First-principles data

| crystal | space group | case | theory | remark | result |
|---|---|---|---|---|---|
| Pd6AuAg | P4/mmm | neutral Ag-on-Au antisite, 32-atom cell | PBEsol | - | electronic DOS in a window of about ±0.4 eV centered on the Fermi energy 1.130 states/eV per atom |
| monoclinic Ag<sub>3</sub>AuZn | Cm | - | WC | - | electronic DOS in a window of about ±0.4 eV centered on the Fermi energy 0.280 states/eV per atom |
| monoclinic Zn<sub>8</sub>Pd<sub>4</sub>La | C2/m | Cd<sub>Zn</sub> (14-fold site), on 1 of 16 sublattice sites | HSE12s | - | electronic DOS in a window of about ±0.4 eV centered on the Fermi energy 0.399 states/eV per atom |
| ScAgGa | P31m | neutral Ga vacancy, 27-atom cell | HSE12s | - | electronic DOS in a window of about ±0.4 eV centered on the Fermi energy 0.420 states/eV per atom |
| Bi2Te3-type In<sub>2</sub>Te<sub>3</sub> | - | Se<sub>Te</sub> (6-fold site), on 1 of 21 sublattice sites | HSE06+D3(BJ) | - | electronic DOS in a window of about ±0.4 eV centered on the Fermi energy 0.192 states/eV per atom |
| monoclinic Ni<sub>3</sub>PdPt | C2/m | Pd<sub>Ni</sub><sup>×</sup> (next to 10 Ni and 2 Pt), supercell size: 30 atoms | r²SCAN+rVV10 | - | electronic DOS in a window of about ±0.4 eV centered on the Fermi energy 1.013 states/eV per atom; DOS spin polarization near E<sub>F</sub> -65.32 %; net magnetic moment of the simulation cell (spin only) 18.33 Bohr magnetons; maximum site-projected spin moment 0.955 Bohr magnetons |
| trigonal WH | P-3m1 | - | MS0 | - | electronic DOS in a window of about ±0.4 eV centered on the Fermi energy 0.359 states/eV per atom |
| rhombohedral Bi<sub>2</sub>AuPd<sub>3</sub>Sb<sub>6</sub> | R-3 | Pb<sub>Bi</sub>, on 1 of 8 sublattice sites | HISS | - | electronic DOS in a window of about ±0.4 eV centered on the Fermi energy 0.333 states/eV per atom |
| ω-Ti | - | - | HSEsol | doubtful: the average over energy may be far from the value at the Fermi level itself, and can even change the other way | electronic DOS in a window of about ±0.4 eV centered on the Fermi energy 0.645 states/eV per atom |
| trigonal TaHfC<sub>2</sub> | P3m1 | - | HSE06 | - | electronic DOS in a window of about ±0.4 eV centered on the Fermi energy 0.182 states/eV per atom |
| tetragonal Au<sub>2</sub>Sr<sub>4</sub>N | I4/mmm | V<sub>N</sub><sup>×</sup>, supercell size: 35 atoms | r2SCAN | - | electronic DOS in a window of about ±0.4 eV centered on the Fermi energy 0.471 states/eV per atom |
| YOs2Si2 | I4/mmm | - | r2SCAN | - | electronic DOS in a window of about ±0.4 eV centered on the Fermi energy 0.516 states/eV per atom |
| rocksalt ScS | - | Gd<sub>Sc</sub>, on 1 of 16 sublattice sites | WC | - | electronic DOS in a window of about ±0.4 eV centered on the Fermi energy 0.561 states/eV per atom; DOS spin polarization near E<sub>F</sub> -6.05 %; net magnetic moment of the simulation cell (spin only) 6.577 Bohr magnetons; maximum site-projected spin moment 6.819 Bohr magnetons |
| cubic CoTa<sub>3</sub> | Pm-3n | Au<sub>Co</sub>, on 1 of 8 sublattice sites | HSE06 | - | electronic DOS in a window of about ±0.4 eV centered on the Fermi energy 0.572 states/eV per atom |
| tetragonal Ga<sub>2</sub>CuIr<sub>2</sub>FeHf<sub>2</sub> | P-4m2 | Zr<sub>Hf</sub>, with 25% zirconium | PBEsol | - | electronic DOS in a window of about ±0.4 eV centered on the Fermi energy 0.472 states/eV per atom; DOS spin polarization near E<sub>F</sub> 25.00 % |
| hexagonal RuBa<sub>3</sub>N<sub>3</sub> | P6<sub>3</sub>/m | - | MS1 | - | electronic DOS in a window of about ±0.4 eV centered on the Fermi energy 0.715 states/eV per atom |